AlGaS2Te (Imm2) (1 + 1 superlattice) was studied in HSE06, where its mass density equals 3.692 g/cc, its lattice constant a equals 7.109 angstrom, its b lattice parameter equals 7.142 angstrom, its average distance from Ga to its 4 nearest neighbors equals 2.391 angstrom and its average distance from Al to its 4 nearest neighbors equals 2.362 angstrom.
tetragonal Pb5SnSe6 (P4/mmm) was studied in r2SCAN, where its mass density equals 7.736 g/cc, its mean nearest-neighbour (NN) spacing equals 3.056 angstrom, its lattice constant a equals 4.351 angstrom, its lattice parameter c equals 18.46 angstrom and its average distance from Se to its 6 nearest neighbors equals 3.077 angstrom.
Within r2SCAN, WFe3 (Cmcm) is found to have a mass density of 11.65 g/cc, a mean nearest-neighbour (NN) spacing of 2.499 angstrom, a lattice constant a of 5.838 angstrom, a b lattice parameter of 8.286 angstrom, a lattice parameter c of 4.140 angstrom and an average distance from W to its 14 nearest neighbors of 2.711 angstrom.
Within PBEsol, triclinic Li2AgAuP4 (P1) (1 + 1 superlattice) is found to have a mass density of 5.387 g/cc, a mean nearest-neighbour (NN) spacing of 2.338 angstrom, a lattice constant a of 5.362 angstrom, a b lattice parameter of 5.644 angstrom, a lattice parameter c of 5.667 angstrom and an average distance from Au to its 2 nearest neighbors of 2.379 angstrom.
tetragonal HfTiW4N2 (P4mm) (1 + 1 superlattice) was studied in r2SCAN, where its mass density equals 15.29 g/cc, its mean nearest-neighbour (NN) spacing equals 2.280 angstrom, its lattice constant a equals 3.144 angstrom, its lattice parameter c equals 10.87 angstrom, its average distance from Hf to its 5 nearest neighbors equals 2.227 angstrom and its average distance from Ti to its 5 nearest neighbors equals 2.222 angstrom.
tetragonal LaFeGe (P4/nmm) was studied in r2SCAN, where its mass density equals 7.175 g/cc, its mean nearest-neighbour (NN) spacing equals 2.603 angstrom, its lattice constant a equals 4.194 angstrom, its lattice parameter c equals 7.037 angstrom and its average distance from Fe to its 4 nearest neighbors equals 2.409 angstrom.
Within PBEsol, trigonal KNaCu2TeSe (P3m1) (1 + 1 superlattice) is found to have a mass density of 4.630 g/cc, a mean nearest-neighbour (NN) spacing of 2.723 angstrom, a lattice constant a of 4.258 angstrom, a lattice parameter c of 9.040 angstrom, an average distance from Te to its 3 nearest neighbors of 2.460 angstrom and an average distance from Se to its 3 nearest neighbors of 2.459 angstrom.
TaAlSi (Pmn21) (2 + 2 superlattice) was studied in r2SCAN, where its mass density equals 8.536 g/cc, its mean nearest-neighbour (NN) spacing equals 2.586 angstrom, its lattice constant a equals 3.677 angstrom, its b lattice parameter equals 5.780 angstrom, its lattice parameter c equals 8.642 angstrom and its average distance from Al to its 12 nearest neighbors equals 2.825 angstrom.
Measurements on CuAsSe (Pbcn) find a density of 5.5 g/cm³ (single crystal, measured density). orthorhombic CuAsSe (Pnma) was studied in r2SCAN, where its mass density equals 5.612 g/cc, its mean nearest-neighbour (NN) spacing equals 2.364 angstrom, its lattice constant a equals 11.74 angstrom, its b lattice parameter equals 3.935 angstrom, its lattice parameter c equals 5.570 angstrom and its average distance from Se to its 4 nearest neighbors equals 2.403 angstrom.
Within r2SCAN, YScAu2Cd2 (P4/mmm) (3 + 3 superlattice) is found to have a mass density of 9.927 g/cc, a mean nearest-neighbour (NN) spacing of 2.988 angstrom, a lattice constant a of 3.620 angstrom, a lattice parameter c of 28.83 angstrom, an average distance from Sc to its 10 nearest neighbors of 2.999 angstrom and an average distance from Y to its 10 nearest neighbors of 3.145 angstrom.
Within r2SCAN, trigonal FeCoRuGe (P3m1) (3 + 3 superlattice) is found to have a mass density of 9.590 g/cc, a mean nearest-neighbour (NN) spacing of 2.476 angstrom, a lattice constant a of 4.131 angstrom, a lattice parameter c of 10.14 angstrom, an average distance from Co to its 8 nearest neighbors of 2.508 angstrom and an average distance from Ru to its 8 nearest neighbors of 2.555 angstrom.
Within r2SCAN, monoclinic Hg2SnGeAs2P2 (C2) (1 + 1 superlattice) is found to have a mass density of 6.575 g/cc, a mean nearest-neighbour (NN) spacing of 2.456 angstrom, a lattice constant a of 8.368 angstrom, a b lattice parameter of 11.54 angstrom, a lattice parameter c of 5.908 angstrom and a conventional unit-cell parameter β of 134.6 deg.
Within HSE06, Sc3InSe3S3 (R3) (2 + 2 superlattice) is found to have a mass density of 4.217 g/cc, a mean nearest-neighbour (NN) spacing of 2.610 angstrom, a lattice constant a of 6.642 angstrom, a lattice parameter c of 36.03 angstrom, an average distance from S to its 4 nearest neighbors of 2.618 angstrom and an average distance from Se to its 4 nearest neighbors of 2.702 angstrom.
triclinic AgAlCl3I (P1) was studied in r2SCAN, where its mass density equals 3.195 g/cc, its mean nearest-neighbour (NN) spacing equals 2.292 angstrom, its lattice constant a equals 5.837 angstrom, its b lattice parameter equals 6.113 angstrom, its lattice parameter c equals 6.481 angstrom and its average distance from Al to its 3 nearest neighbors equals 2.148 angstrom.
hexagonal Y2CuAgO4 (P-6m2) (1 + 1 superlattice) was studied in HSE06, where its mass density equals 5.392 g/cc, its mean nearest-neighbour (NN) spacing equals 2.026 angstrom, its lattice constant a equals 3.513 angstrom, its lattice parameter c equals 11.91 angstrom, its average distance from Cu to its 2 nearest neighbors equals 1.825 angstrom and its average distance from Ag to its 2 nearest neighbors equals 2.060 angstrom.
Ti3Mn3O (P-31m) (2 + 2 superlattice) was studied in PBEsol, where its mass density equals 5.844 g/cc, its mean nearest-neighbour (NN) spacing equals 2.009 angstrom, its lattice constant a equals 4.909 angstrom, its lattice parameter c equals 8.835 angstrom, its average distance from Ti to the nearest atom equals 2.023 angstrom and its average distance from Mn to the nearest atom equals 1.999 angstrom.